Simulation summary

| compound | symmetry | system | functional | remark | result |
|---|---|---|---|---|---|
| Ga dangling bond with two As and one O back-bond near the Al2O3/Ga-terminated GaAs(001) interface | - | 0.8 Å into the GaAs from interface 1, the upper cation-terminated (001) face of GaAs against Al2O3, total charge +1, reaction: Ga-H + H in a bond of the channel → bare Ga + H2 | HSE06 | one path at one site in one model; the bonds that change differ from those named; not checked against measurements | reverse barrier 1.12 eV |
| alpha-Al2O3 | R-3c | Ba substitutional on Al, RTA at 300 K, 1×10²⁰ cm⁻³ defects in the -1 charge state, Ba displaced from the lattice site on relaxation, without phonon–carrier scattering | HSE06 (partly with r²SCAN force constants) + T-matrix and Boltzmann transport | the same calculation in r2SCAN missed its lab check on dopants that give free carriers; the defect's scattering is probably a little low | phonon frequency (below which 50% of the heat is carried) 4.6 THz; phonon mean free path (below which 50% of the heat is carried) 36 nm |
| (101) surface of α-cristobalite SiO2 with a single-silanol density of 4.9 nm⁻² | - | C atom (in C8H19N2OW; bonded to 3 H and C; one of 6 alike) of the adsorbed product of the step O-W(NtBu)2(NMe2)* + H2O → O-W(NtBu)2(OH)* + HNMe2 (earlier: W(NtBu)2(NMe2)2 binds at O-H and loses NMe2 as HNMe2), surface concentration Γ = 0.61 nm⁻² | PBEsol ΔSCF on r²SCAN+rVV10 geometries | its lab check passed, but had no case like this; the product may have lower forms | core-level C 1s binding energy (from the vacuum level of the adsorbate-free surface, calibrated to one measured line) 289.94 eV |
| InP (space group F-43m) doped with 7.3×10²⁰ cm⁻³ Te occupying 3.7% of the P sublattice | - | neutral dopants in a periodic supercell, lattice constants fixed at the undoped r2SCAN+rVV10 values, without SOC | r²SCAN | not checked against measurements | band velocity relative to the undoped band's (corrected for the array's band folding, at the Fermi surface) 1; spectral weight kept by the unfolded band (at the Fermi surface) 97 %; share of the band on Te (at the Fermi surface) 1.5 %; share of the band on the replaced atom before doping (at the Fermi surface) 1.4 % |